Simulation summary

## α-quartz SiO2(0001) with 9.7 geminal silanols per nm², after replacing 9.7 OH per nm² by Cl, in-plane supercell area: 1.44 nm2
r²SCAN+rVV10 results
remark: a rebuilt layer, which a real surface needn't reach; from a provisional projection
mean ICOHP of the intact back bonds to O before the modification (surface Si bonded to 1 Cl of the added atoms): -9.00 eV
mean ICOHP of the intact back bonds to O after the modification (surface Si bonded to 1 Cl of the added atoms): -8.84 eV

## the aqueous equilibrium [Au(C3H3O4)(OH)]⁻ ⇌ [Au(C3H2O4)(OH)]²⁻ + H⁺, ligand, in any protonation state: malonate
LC-ωPBE-D3(BJ)/SMD//B3LYP-D4 with no outer waters and a literature proton hydration energy results
remark: the same calculation in ωB97M-V/SMD missed its lab check; the method's mean absolute error on like measurements is 4.1 log units
pKa at 25 °C: 10.8